{"compound": "TaCoSi", "space_group": "#111", "method": "r²SCAN", "power reflection coefficient at 589 nm [%]": 47.57, "optical constant n at 589 nm": 4.709, "optical constant k at λ = 589 nm": 1.826, "optical constant k at λ = 193 nm": 2.913}
{"compound": "V3GaC", "space_group": "Cmcm", "system": "at 3 GPa", "method": "GGA-PBEsol", "power reflection coefficient at 589 nm [%]": 49.18, "optical constant n at 589 nm": 3.308, "optical constant k at λ = 589 nm": 2.734, "optical constant n at 193 nm": 1.900, "optical constant k at λ = 193 nm": 2.216}
{"compound": "PdAuSn", "space_group": "#216", "system": "lattice fixed to that of AgAuSn", "method": "GGA-PBEsol", "power reflection coefficient at 589 nm [%]": 56.95, "optical constant n at 589 nm": 1.423, "optical constant k at λ = 589 nm": 2.712, "optical constant n at 193 nm": 0.953, "optical constant k at λ = 193 nm": 1.687}
{"compound": "LiMn2Rh3", "space_group": "P4/mmm", "method": "r²SCAN", "power reflection coefficient at 589 nm [%]": 59.67, "optical constant n at 589 nm": 2.387, "optical constant k at λ = 589 nm": 3.493, "optical constant n at 193 nm": 0.868, "optical constant k at λ = 193 nm": 2.030}